Computed values

According to r²SCAN+rVV10 and r²SCAN, SrAg<sub>2</sub>SnSe<sub>3</sub>S (space group P1) (remark: signs depend on the cell's orientation) has a d31 coefficient of 1.1 pC/N, a d32 coefficient of 1.5 pC/N, a d33 coefficient of -1.7 pC/N, a d34 coefficient of 8.2 pC/N, a d35 coefficient of -12.2 pC/N and a d36 coefficient of -4.9 pC/N. At the r²SCAN level, K2TiO3 (space group Cmcm) (at 300 K) shows a frequency at 50% cumulative lattice thermal conductivity of 268 cm-1 and a frequency at 90% cumulative lattice thermal conductivity of 509 cm-1. At the HSE06+SOC level, holes in Cd4TeSe3 (space group R3m) shows a maximum power factor per unit relaxation time (PF/τ) at 300 K of 3.5 ×10¹⁰ W/(m K² s), a maximum power factor per unit relaxation time (PF/τ) at 600 K of 6.0 ×10¹⁰ W/(m K² s) and a maximum power factor per unit relaxation time (PF/τ) at 900 K of 8.3 ×10¹⁰ W/(m K² s). According to r²SCAN and r²SCAN+rVV10, Cd<sub>5</sub>Se<sub>4</sub>S (space group P3m1) has an electronic dielectric constant of 6.19, a phonon contribution to the static permittivity of 3.29, a RI of 2.49, a refractive index anisotropy (Δn) of 0.010, a below-gap reflectance of 0.182 and an electronic polarizability volume of 41.9 Å³ per formula unit. At the HSE06 level, FeTiF<sub>6</sub> (space group P-1) shows an electronic dielectric constant of 2.51, a RI of 1.59, a refractive index anisotropy (Δn) of 0.067, a below-gap reflectance of 0.051 and an electronic polarizability volume of 8.62 Å³ per formula unit. According to r²SCAN+SOC, electrons in SrO2 (space group C2/c) has a maximum power factor per unit relaxation time (PF/τ) at 300 K of 10 ×10¹⁰ W/(m K² s), a maximum power factor per unit relaxation time (PF/τ) at 600 K of 26 ×10¹⁰ W/(m K² s) and a maximum power factor per unit relaxation time (PF/τ) at 900 K of 44 ×10¹⁰ W/(m K² s). At the r²SCAN level, silver(I) tellurate (Ag<sub>2</sub>TeO<sub>4</sub>) (space group C2/m) (600 K) shows a third-order anharmonic force in classically sampled thermal configurations as a percent of the harmonic force of 25, a percent of heat-carrying phonon scattering due to four-phonon processes of 23 and a Wigner coherence term as a percentage of total κ<sub>L</sub> of 14. At the r²SCAN+rVV10 level, ZnIn2Se4 (space group I-4) shows an average on-site force constant of Zn of 95 N/m, an average on-site force constant of In of 143 N/m and an average on-site force constant of Se of 121 N/m.